Simulation summary

Zn2SnO4 (I-42m) | hybrid DFT (HSE06) (remark: doubtful: it includes the strain energy of another functional's geometry) | E<sub>f</sub>: -1.43 eV/atom